## RbRhF6 (R-3m)
GGA-PBEsol results
remark: without LO-TO splitting
highest Γ-point phonon frequency: 635 1/cm

## K2Bi2O5 (P1)
LDA results
remark: doubtful
directional harmonic mean hole mass ⟨1/m_h*⟩⁻¹: 3.490 mₑ